First-principles data

At the DFT (r2SCAN) level, single-layer α-In2Se3 (at -2% biaxial strain, in a form with sixfold metals and the middle anion centred (AbCaB), on the polar form's lattice) (remark: not checked against measurements) shows an energy relative to the polar phase of 71.56 meV per 5-atom cell.
According to DFT (PBEsol), a single layer of Ga2Se3 adopting an α-In2Se3-type lattice (at +4% biaxial strain, in a form with sixfold metals and the middle anion centred (AbCaB), on the polar form's lattice) (remark: not checked against measurements) has an energy relative to the polar phase of 526.91 meV per 5-atom cell.